{"formula": "HT-PdYbSb", "xc": "r²SCAN", "unscreened plasma frequency [eV]": 2.78, "Fermi velocity vF (rms) [×10⁵ m/s]": 2.80, "electrical resistivity times electron MFP [×10⁻¹⁶ Ω m²]": 18.9, "minimum plasma frequency [eV]": 2.36, "largest principal value of ωp [eV]": 3.46, "ρ × λ (best axis) [×10⁻¹⁶ Ω m²]": 11.9}